We ran r2SCAN+rVV10 on an unsupported ultrathin film of rutile-phase TiO₂ (P42/mnm) consisting of 6 cation planes parallel to (110) (2×1 cell, bare, doped with 1 Al for Ti and 1 F for O per 38 Å² cell, dopants in the second cation layer) (remark: this method missed its lab check) and found that its E_seg (referenced to the film center, negative if favorable) is -0.232 eV per Al.

When a free-standing (1̄11) slab of monoclinic (P21/c) HfO₂ with 6 cation layers (with 2 H2O taken up on each face, doped with 1 Al for Hf and 1 interstitial H per 44 Å² cell, dopants in the outermost cation layer) is calculated with one-shot HSE06 on r2SCAN+rVV10 orbitals and geometries (remark: the same calculation in r2SCAN+rVV10 missed its lab check), the E_seg (referenced to the film center, negative if favorable) is -0.841 eV per Al.